Calculations on hexagonal CuYSi (P6$_{3}$/mmc) with rev-vdW-DF2 yield an electronic density of states near the Fermi level (within about 0.2 eV) of 0.426 states/eV per atom.